First-principles data

According to r²SCAN, monoclinic TaNbSe<sub>3</sub> [P2<sub>1</sub>/m] has an absorption cross section per unit volume of a small sphere in water from 400 to 700 nm of 11 μm²/μm³ and an absorption cross section per unit volume of a small sphere in water from 700 to 1350 nm of 6.1 μm²/μm³. At the r²SCAN level, rhombohedral YMgSe<sub>2</sub> [R3m] shows an absorption cross section per unit volume of a small sphere in water from 400 to 700 nm of 9.2 μm²/μm³ and an absorption cross section per unit volume of a small sphere in water from 700 to 1350 nm of 1.8 μm²/μm³. According to r²SCAN, La2Au4Ga3Sb [P-4m2] has an absorption cross section per unit volume of a small sphere in water from 400 to 700 nm of 18 μm²/μm³ and an absorption cross section per unit volume of a small sphere in water from 700 to 1350 nm of 6.3 μm²/μm³. According to r²SCAN, tetragonal Ta<sub>2</sub>Nb<sub>5</sub>Sn [I4/mmm] has an absorption cross section per unit volume of a small sphere in water from 400 to 700 nm of 14 μm²/μm³ and an absorption cross section per unit volume of a small sphere in water from 700 to 1350 nm of 3.4 μm²/μm³. At the r²SCAN level, trigonal Rh<sub>2</sub>PtZn<sub>3</sub> [P-3m1] shows an absorption cross section per unit volume of a small sphere in water from 400 to 700 nm of 19 μm²/μm³ and an absorption cross section per unit volume of a small sphere in water from 700 to 1350 nm of 7.0 μm²/μm³. At the r²SCAN level, tetragonal Zr<sub>6</sub>InGa [P4/mmm] shows an absorption cross section per unit volume of a small sphere in water from 400 to 700 nm of 15 μm²/μm³ and an absorption cross section per unit volume of a small sphere in water from 700 to 1350 nm of 4.3 μm²/μm³. At the r2SCAN+rVV10 level, AgIrBr6 [C2/m] shows an absorption cross section per unit volume of a small sphere in water from 400 to 700 nm of 8.5 μm²/μm³ and an absorption cross section per unit volume of a small sphere in water from 700 to 1350 nm of 18 μm²/μm³. According to r²SCAN, Pt7Ga2Sn [I4/mmm] has an absorption cross section per unit volume of a small sphere in water from 400 to 700 nm of 14 μm²/μm³ and an absorption cross section per unit volume of a small sphere in water from 700 to 1350 nm of 3.3 μm²/μm³.